Computed values

- ZrRhAs (space group F-43m): DFT-PBEsol elastic tensor component C44 73.91 GPa, Hill-averaged Poisson ratio 0.329, polycrystalline longitudinal sound velocity 5.508 km s⁻¹, shear sound speed (polycrystalline) 2.783 km s⁻¹, elastic Debye temperature θ_D 352.6 K
- rhombohedral CsNa2Bi (space group R-3m, rhombohedral): DFT-PBEsol elastic tensor component C44 5.87 GPa, Hill-averaged Poisson ratio 0.171, polycrystalline longitudinal sound velocity 2.208 km s⁻¹, shear sound speed (polycrystalline) 1.390 km s⁻¹, elastic Debye temperature θ_D 134.3 K
- rhombohedral CdZn3SeTe3 (space group R3m, rhombohedral): Stillinger-Weber (force field) elastic tensor component C44 21.59 GPa, Hill-averaged Poisson ratio 0.310, polycrystalline longitudinal sound velocity 3.835 km s⁻¹, shear sound speed (polycrystalline) 2.012 km s⁻¹, elastic Debye temperature θ_D 220.1 K
- rhombohedral CuCNSe (space group R3m, rhombohedral): PET-OMAD-S (machine-learned potential) elastic tensor component C44 7.57 GPa, Hill-averaged Poisson ratio 0.360, polycrystalline longitudinal sound velocity 4.203 km s⁻¹, shear sound speed (polycrystalline) 1.967 km s⁻¹, elastic Debye temperature θ_D 246.6 K